Calculated properties

monoclinic Cr₂ZrS₄ (C2/m, No. 12), collinear AFM, moments changing sign from one (100) plane to the next by PBEsol → net moment 0.00 μB/atom
monoclinic ScGaO₃ (C2/c, No. 15) by SCAN+rVV10 → mean electron mass 0.49 m_e
Mn6CO2 (P-31m), at 10 GPa by rev-vdW-DF2+SOC → net moment 1.35 μB/atom
tetragonal Pb₃SnSe₂Te₂ (P4mm, No. 99) by PBEsol → hole mass (harmonic mean over directions) 0.146 m_e
monoclinic Ag₁₀AlCd (C2/m, No. 12), -1.5% biaxial strain parallel to (010) by r2SCAN → longest distance from Cd to its first shell of neighbours 3.005 Å, strain normal to the (010) plane 1.640 %
Mg2SnSiN4 (I-4), -4.5% biaxial strain in the (001) plane by HSE06 → calculated band gap 3.61 eV
Mn2Co3Al (Cmmm) by PET-OMat-S (machine-learned potential) → energy of formation -0.25 eV/atom
Hf4NiGa (P4/mcc) by SevenNet-0 (machine-learned potential) → shear modulus (Hill average) 26.42 GPa, Young's modulus (Hill average) 73.78 GPa, elastic constant C11 145.8 GPa, elastic constant C12 113.5 GPa, elastic constant C13 95.72 GPa, elastic constant C33 165.4 GPa
tetragonal Ti₃Ru₂Ir (I4/mmm, No. 139), -1.2% biaxial strain parallel to (001) by r2SCAN → density of states within about 0.4 eV of the Fermi level 0.785 states/eV per atom, energy relative to the unstrained cell 5.493 meV/atom, mean in-plane stress, positive in tension -4.594 GPa
In7N3P3As (Imm2) by PET-OMAD-S (machine-learned potential) → bulk modulus 85 GPa
trigonal K₂BaMnV₂O₈ (P3̄m1, No. 164), (112̄0)-plane biaxial strain: +2%, cell clamped out of plane by HSE12 → largest spin moment on one atom 4.591 μB
LaGa2 (P6/mmm), -3.6% biaxial strain in the (11-20) plane by PBEsol → density of states within about 0.2 eV of the Fermi level 0.635 states/eV per atom, mean Fermi velocity 4.261 10⁵ m/s, energy relative to the unstrained cell 31.73 meV/atom, mean in-plane stress, positive in tension -6.275 GPa
rhombohedral Pb₅Mg₂Se₂Te₅ (R3m, No. 160), +1% biaxial strain parallel to (0001) by r2SCAN → energy relative to the unstrained cell 1.335 meV/atom, mean in-plane stress, positive in tension 0.701 GPa
Zr2CrWTa4C8 (P-1), +3% biaxial strain in the (001) plane by vdW-DF-cx → net moment 0.12 μB/atom
monoclinic nitrogen (C2/m, No. 12), P = 2 GPa by r²SCAN+D3(BJ) → volume 15.7 Å³/atom
monoclinic LuAu₄ (C2/m, No. 12) by PBEsol → density of states within about 0.4 eV of the Fermi level 0.249 states/eV per atom